Computed values

PBE0-D3(BJ) gives the gas-phase reaction SiCp(OMe)3 → SiCp(OMe)2 + OMe an interatomic distance from silicon to the oxygen atom of the leaving ligand in the reactant of 1.630 angstrom, a total Wiberg-Mayer bond order to the dissociating ligand of 0.78, a reciprocal of the compliance constant of the bond that breaks of 478 N/m, a sum of Bader atomic charges over the leaving ligand in the reactant of -0.82 e and an electronic dissociation energy to unrelaxed fragments of 507 kJ/mol. PBE0-D3(BJ) predicts that the gas-phase reaction SiH3(OiPr) → SiH3 + OiPr has an interatomic distance from silicon to the oxygen atom of the leaving ligand in the reactant of 1.640 angstrom, a total Wiberg-Mayer bond order to the dissociating ligand of 0.80, a reciprocal of the compliance constant of the bond that breaks of 474 N/m, a sum of Bader atomic charges over the leaving ligand in the reactant of -0.82 e and an electronic dissociation energy to unrelaxed fragments of 460 kJ/mol. PBE0-D3(BJ) predicts that the gas-phase reaction SiH2(OH2) → SiH2 + H2O has an interatomic distance from silicon to the oxygen atom of the leaving ligand in the reactant of 2.063 angstrom, a total Wiberg-Mayer bond order to the dissociating ligand of 0.40, a reciprocal of the compliance constant of the bond that breaks of 67 N/m, a sum of Bader atomic charges over the leaving ligand in the reactant of 0.02 e and an electronic dissociation energy to unrelaxed fragments of 80 kJ/mol. PBE0-D3(BJ) predicts that the gas-phase reaction Si(OMe)3(OEt) → Si(OMe)3 + OEt has an interatomic distance from silicon to the oxygen atom of the leaving ligand in the reactant of 1.623 angstrom, a total Wiberg-Mayer bond order to the dissociating ligand of 0.78, a reciprocal of the compliance constant of the bond that breaks of 498 N/m, a sum of Bader atomic charges over the leaving ligand in the reactant of -0.81 e and an electronic dissociation energy to unrelaxed fragments of 518 kJ/mol.